{"compound": "monolayer Re/Mo(110) surface with adsorbed oxygen", "method": "PET-MAD (a learned potential)", "O adsorption energy at 1/4 ML [eV]": -4.15, "O adsorption energy from 1/4 to 1/2 ML [eV]": -4.11, "O adsorption energy from 1/2 to 1 ML [eV]": -3.53, "upright O vibration at 1/4 ML [cm⁻¹]": 480}
{"compound": "O/Re(0001) adsorption system", "method": "BEEF-vdW (Quantum ESPRESSO)", "O adsorption energy at 1/4 ML [eV]": -3.57, "O adsorption energy from 1/4 to 1/2 ML [eV]": -3.50, "O adsorption energy from 1/2 to 1 ML [eV]": -3.20, "upright O vibration at 1/4 ML [cm⁻¹]": 519}
{"compound": "oxygen on Pd(111) at +4% strain", "method": "PET-MAD (a learned potential)", "O adsorption energy at 1/4 ML [eV]": -2.43, "O adsorption energy from 1/4 to 1/2 ML [eV]": -1.88, "O adsorption energy from 1/2 to 1 ML [eV]": -0.644, "upright O vibration at 1/4 ML [cm⁻¹]": 412}
{"compound": "O/Ir(111) at +3% strain", "method": "HSE06 (VASP)", "O adsorption energy at 1/4 ML [eV]": -1.50, "change in work function at 1/4 ML [eV]": 0.17}
{"compound": "oxygen on Nb(110) at +1.7% strain", "method": "BEEF-vdW (Quantum ESPRESSO)", "O adsorption energy at 1/4 ML [eV]": -4.90, "change in work function at 1/4 ML [eV]": -0.08, "upright O vibration at 1/4 ML [cm⁻¹]": 459}
{"compound": "O/Ag(111) at +1% strain", "method": "r2SCAN (VASP)", "O adsorption energy at 1/4 ML [eV]": -0.477, "change in work function at 1/4 ML [eV]": 1.2}
{"compound": "oxygen on a monolayer of Tc on Pt on Pd(111)", "method": "PET-MAD (a learned potential)", "O adsorption energy at 1/4 ML [eV]": -4.74, "O adsorption energy from 1/4 to 1/2 ML [eV]": -4.34, "O adsorption energy from 1/2 to 1 ML [eV]": -3.86, "upright O vibration at 1/4 ML [cm⁻¹]": 502}
{"compound": "monolayer Al/Ni(111) surface with adsorbed oxygen", "method": "PET-MAD (a learned potential)", "O adsorption energy at 1/4 ML [eV]": -4.79, "O adsorption energy from 1/4 to 1/2 ML [eV]": -4.47, "O adsorption energy from 1/2 to 1 ML [eV]": -3.94, "upright O vibration at 1/4 ML [cm⁻¹]": 475}
{"compound": "O/Ca(111) at +5% strain", "method": "PET-MAD (a learned potential)", "O adsorption energy at 1/4 ML [eV]": -6.92, "O adsorption energy from 1/4 to 1/2 ML [eV]": -6.54, "O adsorption energy from 1/2 to 1 ML [eV]": -6.19, "upright O vibration at 1/4 ML [cm⁻¹]": 255}
{"compound": "monolayer Al/Ag(111) surface with adsorbed oxygen", "method": "HSE06 (our DFT code)", "O adsorption energy at 1/4 ML [eV]": -4.04, "O adsorption energy from 1/4 to 1/2 ML [eV]": -4.85, "O adsorption energy from 1/2 to 1 ML [eV]": -5.76, "change in work function at 1/4 ML [eV]": 0.03}
{"compound": "O/Pt(111) at +5% strain", "method": "r2SCAN (our DFT code, four layers)", "O adsorption energy at 1/4 ML [eV]": -1.67, "O adsorption energy from 1/4 to 1/2 ML [eV]": -1.28, "O adsorption energy from 1/2 to 1 ML [eV]": -0.262, "change in work function at 1/4 ML [eV]": 0.13}
{"compound": "monolayer Pt/Ir(111) surface with adsorbed oxygen", "method": "HSE06 (our DFT code, free layers: 2, k points: 12, layers: 4, vacuum ang: 18)", "O adsorption energy at 1/4 ML [eV]": -0.453, "O adsorption energy from 1/4 to 1/2 ML [eV]": -0.0152, "O adsorption energy from 1/2 to 1 ML [eV]": 1.35, "change in work function at 1/4 ML [eV]": 0.50}
{"compound": "oxygen adsorbed on a single atomic layer of ruthenium over osmium on palladium (111) subjected to +4% strain", "method": "r2SCAN (VASP)", "O adsorption energy at 1/4 ML [eV]": -3.35, "O adsorption energy from 1/4 to 1/2 ML [eV]": -2.57, "O adsorption energy from 1/2 to 1 ML [eV]": -2.15}
{"compound": "O adsorbed on monolayer Cu on Rh/Ru(0001)", "method": "BEEF-vdW (Quantum ESPRESSO)", "O adsorption energy at 1/4 ML [eV]": -1.66, "O adsorption energy from 1/4 to 1/2 ML [eV]": -0.597, "O adsorption energy from 1/2 to 1 ML [eV]": 0.767}
{"compound": "O* on the Ir(111)-supported Li monolayer with +9% applied strain", "method": "PET-MAD (a learned potential)", "O adsorption energy at 1/4 ML [eV]": -4.68, "O adsorption energy from 1/4 to 1/2 ML [eV]": -4.27, "O adsorption energy from 1/2 to 1 ML [eV]": -4.17, "upright O vibration at 1/4 ML [cm⁻¹]": 358}
{"compound": "O* on the Pd(111)-supported Re monolayer with -4% applied strain", "method": "PET-MAD (a learned potential)", "O adsorption energy at 1/4 ML [eV]": -4.13, "O adsorption energy from 1/4 to 1/2 ML [eV]": -4.02, "O adsorption energy from 1/2 to 1 ML [eV]": -3.74, "upright O vibration at 1/4 ML [cm⁻¹]": 559}
{"compound": "O-covered Ir–Os–Ir(111) surface", "method": "the mean of r2SCAN and BEEF-vdW", "O adsorption energy at 1/4 ML [eV]": -1.45, "O adsorption energy from 1/4 to 1/2 ML [eV]": -1.12, "O adsorption energy from 1/2 to 1 ML [eV]": -0.159, "change in work function at 1/4 ML [eV]": 0.46, "upright O vibration at 1/4 ML [cm⁻¹]": 493, "energy of swapping the top two layers under oxygen [eV/atom]": -0.047}
{"compound": "oxygen on V(110) at -1% strain", "method": "the mean of r2SCAN and BEEF-vdW", "O adsorption energy at 1/4 ML [eV]": -5.11, "O adsorption energy from 1/4 to 1/2 ML [eV]": -4.49, "O adsorption energy from 1/2 to 1 ML [eV]": -3.47, "change in work function at 1/4 ML [eV]": -0.17, "upright O vibration at 1/4 ML [cm⁻¹]": 501, "energy of swapping the top two layers under oxygen [eV/atom]": 0.00}
{"compound": "O/Cu(111) at -2% strain", "method": "BEEF-vdW (VASP)", "O adsorption energy at 1/4 ML [eV]": -1.27, "O adsorption energy from 1/4 to 1/2 ML [eV]": 0.0809, "O adsorption energy from 1/2 to 1 ML [eV]": 1.44, "change in work function at 1/4 ML [eV]": 1, "upright O vibration at 1/4 ML [cm⁻¹]": 455}
{"compound": "monolayer Zn/Co(0001) surface with adsorbed oxygen", "method": "PET-MAD (a learned potential)", "O adsorption energy at 1/4 ML [eV]": -2.25, "O adsorption energy from 1/4 to 1/2 ML [eV]": -1.13, "O adsorption energy from 1/2 to 1 ML [eV]": 1.19, "upright O vibration at 1/4 ML [cm⁻¹]": 429}
{"compound": "oxygen adsorbed on a single atomic layer of titanium over rhodium on iridium (111) subjected to +3.5% strain", "method": "HSE06 (VASP, k points: 12)", "O adsorption energy at 1/4 ML [eV]": -7.24, "change in work function at 1/4 ML [eV]": 0.40}
{"compound": "O/Mo(110) adsorption system", "method": "the mean of r2SCAN and BEEF-vdW", "O adsorption energy at 1/4 ML [eV]": -4.27, "O adsorption energy from 1/4 to 1/2 ML [eV]": -3.96, "O adsorption energy from 1/2 to 1 ML [eV]": -3.42, "change in work function at 1/4 ML [eV]": 0.05, "upright O vibration at 1/4 ML [cm⁻¹]": 478, "energy of swapping the top two layers under oxygen [eV/atom]": 0.00}
{"compound": "O/Fe(110) at -4.5% strain", "method": "r2SCAN (our DFT code, free layers: 2, k points: 12, layers: 4)", "O adsorption energy at 1/4 ML [eV]": -3.56, "O adsorption energy from 1/4 to 1/2 ML [eV]": -1.97, "O adsorption energy from 1/2 to 1 ML [eV]": -1.20, "change in work function at 1/4 ML [eV]": 0.07}
{"compound": "O/Rh(111) at +1.5% strain", "method": "r2SCAN (our DFT code)", "O adsorption energy at 1/4 ML [eV]": -1.98, "O adsorption energy from 1/4 to 1/2 ML [eV]": -1.60, "O adsorption energy from 1/2 to 1 ML [eV]": -0.867, "upright O vibration at 1/4 ML [cm⁻¹]": 456}
{"compound": "O* on the Ru(0001)-supported Ir monolayer with -3% applied strain", "method": "r2SCAN (VASP, free layers: 2, k points: 12, layers: 4, spin orbit: False)", "O adsorption energy at 1/4 ML [eV]": -1.42, "O adsorption energy from 1/4 to 1/2 ML [eV]": -0.889, "change in work function at 1/4 ML [eV]": 0.35, "upright O vibration at 1/4 ML [cm⁻¹]": 531}
{"compound": "O* on the Re(0001)-supported Ti monolayer with +1.5% applied strain", "method": "PET-MAD (a learned potential)", "O adsorption energy at 1/4 ML [eV]": -6.54, "O adsorption energy from 1/4 to 1/2 ML [eV]": -6.62, "O adsorption energy from 1/2 to 1 ML [eV]": -6.00, "upright O vibration at 1/4 ML [cm⁻¹]": 514}
{"compound": "O* on the Pt(111)-supported Tc monolayer with +2.4% applied strain", "method": "PET-MAD (a learned potential)", "O adsorption energy at 1/4 ML [eV]": -5.02, "O adsorption energy from 1/4 to 1/2 ML [eV]": -4.57, "O adsorption energy from 1/2 to 1 ML [eV]": -3.85, "upright O vibration at 1/4 ML [cm⁻¹]": 487}
{"compound": "O* on the Re(0001)-supported Co monolayer with -4.8% applied strain", "method": "the mean of r2SCAN and BEEF-vdW", "O adsorption energy at 1/4 ML [eV]": -2.89, "O adsorption energy from 1/4 to 1/2 ML [eV]": -2.16, "O adsorption energy from 1/2 to 1 ML [eV]": -1.35, "change in work function at 1/4 ML [eV]": 0.75, "energy of swapping the top two layers under oxygen [eV/atom]": -0.051}
{"compound": "O/Nb(1 ML)/W/Nb(110) system subjected to +6% strain", "method": "PET-MAD (a learned potential)", "O adsorption energy at 1/4 ML [eV]": -5.78, "O adsorption energy from 1/4 to 1/2 ML [eV]": -5.65, "O adsorption energy from 1/2 to 1 ML [eV]": -5.03, "upright O vibration at 1/4 ML [cm⁻¹]": 459}
{"compound": "oxygen on Tc(0001) at -3% strain", "method": "PET-MAD (a learned potential)", "O adsorption energy at 1/4 ML [eV]": -4.46, "O adsorption energy from 1/4 to 1/2 ML [eV]": -4.27, "O adsorption energy from 1/2 to 1 ML [eV]": -3.88, "upright O vibration at 1/4 ML [cm⁻¹]": 525}
{"compound": "oxygen adsorbed on a single atomic layer of platinum over osmium on ruthenium (0001) subjected to +6% strain", "method": "PET-MAD (a learned potential)", "O adsorption energy at 1/4 ML [eV]": -1.95, "O adsorption energy from 1/4 to 1/2 ML [eV]": -1.45, "O adsorption energy from 1/2 to 1 ML [eV]": -0.516, "upright O vibration at 1/4 ML [cm⁻¹]": 378}
{"compound": "oxygen on Ti(0001)", "method": "BEEF-vdW (VASP, free layers: 2, layers: 6)", "O adsorption energy at 1/4 ML [eV]": -5.79, "O adsorption energy from 1/4 to 1/2 ML [eV]": -5.44, "change in work function at 1/4 ML [eV]": -0.11, "upright O vibration at 1/4 ML [cm⁻¹]": 456}